Simulation summary

amorphous SiO2 with 4.1 OH per nm², band of the twist of CH2 bonded to C and Si (mixed with the rock of CH3 bonded to C; the higher in wavenumber of 2 such; one mode per cell) at the reacting site after the step O-H* + Si(nPr)(OMe)3 → O-Si(nPr)(OMe)2* + MeOH, 1.5 nm² cell
functional: r2SCAN+rVV10
remark: not checked against measurements; one small patch, and a learned potential made the glass; the product may have lower forms
IR intensity per cell from the dynamic dipole normal to the surface: 0.9 km/mol

Si(110) with adsorbed H covering the rest of the surface, band of the bend of SiH bonded to three Si (4 modes per cell) at the reacting site before the step Si2H6(g) → SiH3* + SiH3* (at two bonded surface atoms (bare Ge and bare Ge)), cell area 1.3 nm²
functional: DFT-PBEsol
remark: not checked against measurements; rough, from few k-points
absolute IR intensity A per cell (E ∥ surface, both directions summed): 1100 km/mol